Relaxed structures from a DFT study of Mn on Ga's site at the As core of the perfect 60° dislocation in GaAs (F-43m)

They can include metastable forms and reference structures, such as a clean host or a free molecule. Learned potentials proposed many of the starting structures, and made any amorphous part.

The defect in the dipole's cell (As288Ga287Mn, charge -2, net moment 6 μB), relaxed in r2SCAN:
576
Lattice="18.9511 -19.7375 -0.8986 22.6495 19.7375 0.508 0 0 16.0337" pbc="T T T"
As 24.822 -0.43 -0.227
As 23.018 -3.71 0.009
Ga 18.337 -2.879 -0.004
Ga 25.323 -2.868 0.01
Ga 23.185 -6.174 0.138
As 16.103 -3.756 0.087
As 20.635 -16.861 0.206
Ga 23.014 -16.029 0.203
As 23.193 -13.562 0.233
As 25.612 -10.28 0.229
Ga 20.932 -9.455 0.219
As 20.877 -6.994 0.16
As 27.959 -6.915 0.205
Ga 16.27 -6.194 0.221
As 30.343 -3.431 0.181
Ga 16.12 -16.036 0.264
As 16.277 -13.581 0.324
Ga 25.565 -12.775 0.25
Ga 18.582 -12.743 0.263
As 18.627 -10.287 0.264
Ga 27.958 -9.434 0.271
Ga 30.302 -5.984 0.276
Ga 14.07 -9.48 0.384
As 14.014 -7.059 0.388
Ga 11.647 -3.006 0.411
As 11.143 -0.634 0.372
As 11.786 -10.29 0.511
Ga 32.88 -2.734 0.491
Ga 9.477 -6.364 0.62
As 7.164 -7.047 0.725
As 9.475 -3.984 0.744
As 40.428 -0.436 0.658
As 33.517 -0.316 0.721
Ga 35.921 0.441 0.678
As 36.462 2.867 0.834
Ga 5.16 -2.863 0.875
Ga 1.195 0.441 1.044
Ga 32.133 3.967 1.01
Ga 34.443 7.041 0.96
As 5.674 -0.452 1.067
Ga 8.074 0.333 1.058
As 8.733 2.706 1.123
As 32.13 6.358 1.064
As 29.895 3.12 1.166
Ga 29.815 10.284 1.166
Mn 11.273 3.399 1.315
As 11.318 6.008 1.252
Ga 13.622 6.928 1.328
Ga 27.561 7.083 1.253
As 13.664 9.453 1.277
As 27.522 9.502 1.264
Ga 16.002 10.275 1.35
Ga 25.327 13.589 1.342
Ga 25.45 3.742 1.416
As 18.405 6.147 1.41
As 25.314 6.189 1.357
Ga 20.707 6.979 1.406
As 20.669 9.441 1.378
Ga 22.971 10.28 1.353
As 23.025 12.737 1.381
As 16.067 12.763 1.353
Ga 18.424 13.559 1.396
As 25.495 16.038 1.419
As 16.254 2.834 1.468
As 23.215 2.861 1.508
Ga 18.551 3.679 1.495
As 18.623 16.022 1.454
Ga 20.994 16.865 1.464
As 14.438 -0.542 1.552
Ga 16.665 0.388 1.668
Ga 23.618 0.42 1.734
As 21.364 -0.442 1.751
As 28.275 -0.354 1.776
As 19.521 -3.718 2.022
Ga 21.797 -2.882 1.983
Ga 30.28 0.892 2.029
As 26.606 -3.653 2.058
Ga 14.933 -2.917 2.07
Ga 28.954 -2.762 2.117
Ga 19.531 -16.025 2.22
Ga 22.044 -12.738 2.238
As 22.097 -10.272 2.226
Ga 24.43 -9.457 2.222
As 17.423 -7.016 2.225
As 24.392 -6.98 2.159
Ga 19.702 -6.172 2.156
Ga 26.718 -6.132 2.185
As 17.196 -16.883 2.256
As 19.711 -13.566 2.26
Ga 15.18 -12.731 2.343
As 29.116 -10.303 2.301
Ga 17.486 -9.461 2.273
As 31.478 -6.882 2.311
As 15.201 -10.297 2.372
Ga 12.872 -6.26 2.409
As 12.752 -3.85 2.393
Ga 10.64 -9.519 2.538
Ga 33.855 -6.119 2.453
As 34.02 -3.637 2.502
As 10.616 -7.122 2.597
Ga 36.453 -2.862 2.566
As 36.98 -0.433 2.673
Ga 39.355 0.42 2.671
Ga 6.076 -6.202 2.754
Ga 8.466 -3.084 2.79
Ga 32.569 0.719 2.767
As 6.162 -3.773 2.852
Ga 35.457 3.783 2.859
As 35.539 6.208 2.942
As 2.262 -0.416 3.045
As 33.166 3.08 2.981
As 9.056 -0.72 3.072
Ga 4.637 0.436 3.077
As 5.173 2.862 3.114
Ga 7.622 3.599 3.116
Ga 30.994 7.117 3.093
As 30.966 9.519 3.148
Ga 28.764 3.912 3.184
As 7.771 6.101 3.156
As 28.714 6.321 3.241
Ga 10.158 6.904 3.209
As 12.73 2.679 3.328
Ga 12.489 10.324 3.259
Ga 26.393 10.312 3.284
As 26.426 12.746 3.329
As 26.601 2.915 3.425
As 14.877 6.112 3.35
As 21.883 6.159 3.415
Ga 17.197 6.959 3.399
Ga 24.161 7.007 3.365
As 17.18 9.44 3.362
As 24.113 9.457 3.35
Ga 19.506 10.261 3.382
As 19.572 12.728 3.398
Ga 21.898 13.564 3.395
Ga 24.428 16.89 3.44
Ga 13.187 0.255 3.471
As 19.771 2.856 3.525
Ga 14.998 3.616 3.453
Ga 22.042 3.701 3.496
As 22.095 16.022 3.459
As 17.9 -0.448 3.719
Ga 20.158 0.409 3.715
Ga 27.046 0.495 3.729
As 24.821 -0.43 3.781
As 23.018 -3.71 4.017
Ga 18.336 -2.879 4.005
Ga 25.323 -2.868 4.018
Ga 23.185 -6.174 4.147
As 16.101 -3.755 4.091
As 20.633 -16.861 4.22
Ga 23.009 -16.028 4.219
As 23.193 -13.561 4.242
Ga 25.565 -12.775 4.25
As 25.611 -10.28 4.237
Ga 20.932 -9.455 4.227
As 20.877 -6.994 4.168
As 27.958 -6.914 4.216
Ga 16.27 -6.193 4.228
As 30.343 -3.432 4.19
Ga 16.119 -16.036 4.273
As 16.277 -13.581 4.333
Ga 18.582 -12.742 4.271
As 18.626 -10.287 4.272
Ga 27.955 -9.431 4.282
Ga 30.302 -5.985 4.285
Ga 14.07 -9.479 4.391
As 14.013 -7.058 4.395
Ga 11.647 -3.013 4.418
As 11.148 -0.642 4.381
As 11.786 -10.289 4.519
Ga 32.88 -2.735 4.5
Ga 9.476 -6.365 4.628
As 7.163 -7.047 4.734
As 40.427 -0.437 4.668
As 33.516 -0.316 4.73
Ga 35.92 0.441 4.687
As 9.473 -3.984 4.75
As 36.461 2.866 4.842
Ga 5.172 -2.852 4.881
Ga 32.132 3.967 5.018
Ga 34.442 7.042 4.969
As 5.716 -0.44 5.074
Ga 8.152 0.337 5.06
Ga 1.194 0.441 5.055
As 8.834 2.746 5.126
As 32.129 6.358 5.072
As 29.895 3.12 5.174
As 11.32 5.994 5.248
Ga 29.815 10.284 5.175
Ga 11.413 3.431 5.265
Ga 13.653 6.914 5.33
Ga 27.561 7.083 5.261
As 13.659 9.441 5.283
As 27.522 9.502 5.272
Ga 25.451 3.741 5.424
As 18.408 6.15 5.417
As 25.314 6.189 5.366
Ga 20.711 6.981 5.414
As 20.671 9.443 5.386
Ga 16 10.268 5.356
Ga 22.973 10.282 5.362
As 23.028 12.739 5.389
As 16.064 12.758 5.362
Ga 18.422 13.556 5.404
Ga 25.331 13.593 5.35
As 25.505 16.043 5.427
As 16.28 2.832 5.488
As 23.215 2.861 5.516
Ga 18.571 3.683 5.512
As 18.622 16.02 5.463
Ga 20.994 16.864 5.474
As 14.464 -0.555 5.576
Ga 16.688 0.385 5.684
Ga 23.619 0.421 5.743
As 21.365 -0.443 5.759
As 28.275 -0.354 5.784
As 19.522 -3.719 6.03
Ga 21.798 -2.883 5.991
Ga 30.279 0.893 6.039
As 26.606 -3.653 6.067
Ga 14.941 -2.934 6.085
Ga 28.954 -2.763 6.126
Ga 19.53 -16.024 6.231
Ga 22.045 -12.737 6.246
As 22.096 -10.271 6.235
Ga 24.429 -9.458 6.23
As 17.423 -7.015 6.232
As 24.392 -6.981 6.167
Ga 19.702 -6.172 6.164
Ga 26.718 -6.132 6.195
As 17.195 -16.883 6.266
As 19.712 -13.565 6.268
As 29.121 -10.323 6.301
Ga 17.485 -9.46 6.281
As 31.477 -6.888 6.318
Ga 15.179 -12.731 6.351
As 15.2 -10.296 6.38
Ga 12.872 -6.263 6.418
As 12.754 -3.853 6.402
Ga 10.64 -9.519 6.547
Ga 33.854 -6.122 6.461
As 34.019 -3.639 6.51
As 10.615 -7.122 6.605
Ga 36.452 -2.864 6.574
As 36.979 -0.434 6.681
Ga 39.353 0.419 6.681
Ga 6.076 -6.202 6.763
Ga 8.466 -3.089 6.797
Ga 32.568 0.72 6.775
As 6.161 -3.772 6.861
Ga 35.455 3.783 6.867
As 2.275 -0.415 7.05
As 33.165 3.08 6.99
As 35.538 6.208 6.951
As 9.054 -0.724 7.094
Ga 4.656 0.437 7.076
As 5.209 2.863 7.109
Ga 7.669 3.611 7.13
Ga 30.994 7.117 7.101
Ga 28.765 3.912 7.192
As 7.767 6.106 7.166
As 28.714 6.321 7.249
Ga 10.152 6.879 7.234
As 30.966 9.519 7.156
As 12.681 2.704 7.338
Ga 12.49 10.316 7.267
Ga 26.394 10.312 7.292
As 26.427 12.747 7.338
Ga 13.161 0.239 7.449
As 26.603 2.915 7.433
Ga 15 3.63 7.44
As 14.882 6.118 7.365
As 21.885 6.16 7.424
Ga 17.207 6.961 7.408
Ga 24.163 7.008 7.374
As 17.18 9.44 7.37
As 24.114 9.458 7.359
Ga 19.507 10.262 7.39
As 19.572 12.728 7.406
Ga 21.9 13.565 7.403
Ga 24.434 16.892 7.447
As 19.78 2.856 7.538
Ga 22.05 3.703 7.508
As 22.099 16.023 7.467
As 17.909 -0.449 7.734
Ga 20.166 0.408 7.726
Ga 27.047 0.495 7.737
As 24.822 -0.43 7.789
As 23.019 -3.711 8.024
Ga 18.342 -2.882 8.014
Ga 25.324 -2.867 8.026
As 16.106 -3.759 8.105
As 20.647 -16.86 8.222
Ga 23.031 -16.03 8.219
As 23.195 -13.562 8.249
As 25.611 -10.281 8.245
Ga 20.931 -9.454 8.236
As 20.877 -6.994 8.176
As 27.96 -6.923 8.221
Ga 16.272 -6.197 8.238
Ga 23.185 -6.174 8.155
As 30.342 -3.435 8.198
Ga 16.115 -16.035 8.281
As 16.276 -13.581 8.34
Ga 25.565 -12.774 8.267
Ga 18.581 -12.741 8.279
As 18.626 -10.286 8.279
Ga 27.959 -9.445 8.288
Ga 30.301 -5.989 8.292
Ga 14.07 -9.48 8.4
As 14.014 -7.059 8.404
Ga 11.649 -3.02 8.428
As 11.144 -0.647 8.396
As 11.786 -10.29 8.527
Ga 32.879 -2.736 8.508
Ga 9.477 -6.365 8.637
As 7.163 -7.046 8.742
As 40.432 -0.437 8.674
As 33.515 -0.317 8.738
Ga 35.918 0.44 8.695
As 9.473 -3.984 8.76
Ga 5.172 -2.852 8.891
As 36.458 2.866 8.85
Ga 32.132 3.967 9.027
Ga 34.442 7.041 8.977
As 5.711 -0.438 9.085
Ga 8.143 0.33 9.081
Ga 1.202 0.442 9.059
As 32.129 6.358 9.081
As 8.828 2.743 9.153
As 29.895 3.119 9.183
Ga 29.815 10.284 9.183
Ga 11.372 3.445 9.296
As 11.319 5.998 9.271
Ga 13.656 6.915 9.348
Ga 27.561 7.083 9.27
As 13.658 9.44 9.294
As 27.522 9.502 9.281
Ga 25.455 3.742 9.433
As 18.408 6.149 9.427
As 25.316 6.189 9.374
Ga 20.712 6.98 9.423
As 20.67 9.443 9.395
Ga 16.002 10.267 9.367
Ga 22.973 10.282 9.37
As 23.028 12.739 9.398
As 16.064 12.756 9.37
Ga 18.423 13.555 9.413
Ga 25.331 13.593 9.359
As 25.504 16.043 9.436
As 16.264 2.831 9.488
As 23.221 2.861 9.526
Ga 18.563 3.683 9.514
As 18.623 16.019 9.471
Ga 20.996 16.864 9.481
As 14.453 -0.547 9.57
Ga 16.682 0.383 9.69
As 21.37 -0.444 9.769
As 28.275 -0.355 9.792
Ga 23.623 0.42 9.752
As 19.526 -3.72 10.039
Ga 21.801 -2.884 10
Ga 30.279 0.892 10.046
As 26.606 -3.654 10.073
Ga 14.937 -2.931 10.09
Ga 28.954 -2.763 10.133
Ga 19.529 -16.024 10.23
As 22.096 -10.271 10.241
Ga 24.429 -9.458 10.24
As 17.425 -7.019 10.241
As 24.392 -6.981 10.175
Ga 19.703 -6.174 10.173
Ga 26.718 -6.133 10.199
As 17.195 -16.883 10.268
As 19.712 -13.565 10.274
Ga 22.045 -12.737 10.254
As 29.121 -10.322 10.313
Ga 17.486 -9.463 10.29
As 31.477 -6.888 10.327
Ga 15.18 -12.731 10.359
As 15.2 -10.297 10.389
Ga 12.874 -6.264 10.427
As 12.753 -3.852 10.414
Ga 33.854 -6.123 10.47
As 34.019 -3.64 10.518
Ga 10.641 -9.519 10.555
As 10.616 -7.122 10.614
Ga 36.452 -2.864 10.581
As 36.979 -0.434 10.688
Ga 39.354 0.419 10.685
Ga 6.076 -6.203 10.771
Ga 8.465 -3.09 10.808
Ga 32.568 0.72 10.784
As 6.161 -3.773 10.871
Ga 35.455 3.783 10.876
As 33.165 3.08 10.999
As 35.538 6.208 10.959
As 9.048 -0.725 11.112
As 2.273 -0.415 11.058
Ga 4.652 0.438 11.089
As 5.207 2.863 11.122
Ga 30.994 7.117 11.11
Ga 7.667 3.611 11.164
Ga 28.766 3.912 11.202
As 7.767 6.106 11.181
As 30.966 9.519 11.165
As 12.677 2.702 11.332
As 28.714 6.321 11.258
Ga 10.151 6.88 11.265
Ga 12.49 10.317 11.28
Ga 26.393 10.312 11.301
As 26.426 12.747 11.346
As 26.603 2.915 11.443
Ga 14.997 3.629 11.45
As 14.881 6.117 11.379
As 21.885 6.159 11.433
Ga 17.206 6.96 11.419
Ga 24.163 7.007 11.382
As 17.18 9.44 11.381
As 24.114 9.458 11.367
Ga 19.507 10.261 11.399
As 19.572 12.727 11.414
Ga 21.899 13.565 11.411
Ga 13.16 0.235 11.456
As 19.779 2.855 11.539
Ga 22.049 3.702 11.512
As 22.098 16.023 11.475
Ga 24.432 16.892 11.455
As 17.907 -0.45 11.74
Ga 20.164 0.407 11.732
Ga 27.048 0.495 11.746
As 24.823 -0.431 11.799
As 23.02 -3.711 12.034
Ga 18.341 -2.883 12.021
Ga 25.324 -2.868 12.035
As 16.107 -3.762 12.108
As 20.632 -16.861 12.225
Ga 23.007 -16.027 12.22
Ga 20.932 -9.456 12.245
As 20.878 -6.995 12.185
As 27.958 -6.915 12.227
Ga 16.273 -6.199 12.245
Ga 23.186 -6.174 12.164
As 30.342 -3.433 12.206
Ga 16.119 -16.036 12.288
As 16.277 -13.582 12.348
As 23.193 -13.561 12.257
Ga 25.565 -12.774 12.284
Ga 18.582 -12.743 12.287
As 18.627 -10.288 12.289
As 25.611 -10.279 12.254
Ga 27.957 -9.433 12.295
Ga 30.302 -5.986 12.3
Ga 14.07 -9.481 12.409
As 14.015 -7.06 12.413
Ga 11.648 -3.018 12.44
As 11.143 -0.645 12.408
As 11.786 -10.29 12.536
Ga 32.88 -2.735 12.516
Ga 9.477 -6.366 12.646
As 40.427 -0.437 12.681
As 33.516 -0.316 12.746
Ga 35.92 0.44 12.702
As 7.163 -7.047 12.751
As 9.472 -3.985 12.77
Ga 5.171 -2.852 12.901
As 36.461 2.866 12.858
Ga 32.133 3.967 13.036
Ga 34.443 7.041 12.986
As 5.71 -0.44 13.095
Ga 8.142 0.338 13.099
Ga 1.194 0.441 13.064
As 32.13 6.358 13.089
As 8.829 2.745 13.177
As 29.895 3.12 13.192
Ga 29.815 10.283 13.192
Ga 11.409 3.43 13.332
As 11.319 5.994 13.293
Ga 27.561 7.082 13.278
As 13.658 9.441 13.305
As 27.522 9.502 13.289
Ga 25.452 3.741 13.441
As 18.407 6.149 13.438
As 25.315 6.189 13.383
Ga 13.651 6.915 13.365
Ga 20.71 6.98 13.432
As 20.67 9.443 13.403
Ga 16 10.268 13.377
Ga 22.973 10.282 13.379
As 23.028 12.738 13.406
As 16.064 12.757 13.379
Ga 18.422 13.556 13.421
Ga 25.331 13.593 13.367
As 25.503 16.043 13.444
As 16.275 2.833 13.489
As 23.216 2.861 13.534
Ga 18.567 3.682 13.516
As 18.622 16.02 13.479
Ga 20.994 16.864 13.488
As 14.459 -0.56 13.572
Ga 16.68 0.384 13.694
As 21.366 -0.443 13.777
As 28.276 -0.354 13.802
Ga 23.62 0.42 13.76
As 19.523 -3.719 14.048
Ga 21.799 -2.883 14.008
As 26.607 -3.653 14.083
Ga 14.94 -2.936 14.094
Ga 28.954 -2.762 14.142
Ga 30.28 0.893 14.057
Ga 19.531 -16.025 14.242
Ga 24.43 -9.457 14.249
As 24.392 -6.98 14.184
Ga 19.702 -6.173 14.182
Ga 26.719 -6.132 14.209
As 17.196 -16.883 14.279
As 19.711 -13.566 14.284
Ga 22.044 -12.739 14.263
As 22.097 -10.272 14.251
As 29.117 -10.306 14.314
Ga 17.486 -9.462 14.299
As 17.424 -7.017 14.251
As 31.478 -6.883 14.335
Ga 15.18 -12.732 14.368
As 15.201 -10.297 14.398
Ga 12.873 -6.263 14.435
As 12.754 -3.853 14.423
Ga 33.855 -6.119 14.478
As 34.019 -3.637 14.527
Ga 10.64 -9.52 14.564
As 10.616 -7.122 14.622
Ga 36.452 -2.863 14.59
As 36.98 -0.433 14.697
Ga 39.355 0.42 14.695
Ga 6.074 -6.204 14.78
Ga 8.462 -3.09 14.817
Ga 32.57 0.72 14.792
As 6.158 -3.775 14.879
Ga 35.457 3.783 14.884
As 33.167 3.08 15.007
As 35.539 6.208 14.967
As 9.038 -0.728 15.127
As 2.261 -0.416 15.064
Ga 4.635 0.436 15.09
As 5.17 2.863 15.116
Ga 30.994 7.117 15.118
Ga 7.613 3.6 15.17
Ga 28.764 3.912 15.21
As 7.77 6.101 15.188
As 30.966 9.519 15.173
As 28.714 6.321 15.266
Ga 10.159 6.9 15.289
Ga 12.488 10.323 15.288
Ga 26.393 10.311 15.309
Ga 13.153 0.264 15.431
As 12.692 2.701 15.365
Ga 14.98 3.617 15.436
As 14.875 6.114 15.391
As 21.884 6.159 15.441
Ga 17.196 6.959 15.428
Ga 24.161 7.007 15.391
As 17.18 9.44 15.389
As 24.113 9.457 15.376
Ga 19.506 10.261 15.407
As 19.571 12.728 15.423
As 26.425 12.745 15.355
Ga 21.898 13.564 15.42
As 26.602 2.915 15.451
Ga 22.043 3.701 15.522
As 22.095 16.022 15.483
Ga 24.428 16.89 15.463
As 19.772 2.856 15.551
As 17.901 -0.447 15.749
Ga 20.158 0.409 15.74
Ga 27.047 0.495 15.755
